According to r2SCAN meta-GGA, Cl interstitial in amorphous In-Ga-Zn-O (In:Ga:Zn = 2:1:1) (remark: a learned potential made the glass; not checked against measurements; a lower hop is often missed; one hop doesn't show how mobile it is; the sites that gave a value needn't be typical) has a σ<sub>site</sub> of the lowest single-jump barrier for Cl migration, charge -1 of 0.50 eV.

At the DD-PBE0 level, O at an interstitial site in low-density amorphous InGaZnO<sub>4</sub>, ρ = 5.24 g cm⁻³ (remark: a learned potential made the glass; not checked against measurements; it may sooner change its charge at most sites; a lower hop is often missed) shows a standard deviation over sites of the lowest single-hop barrier (charge 0, the O-O bond passes to another pair of O) of 0.29 eV.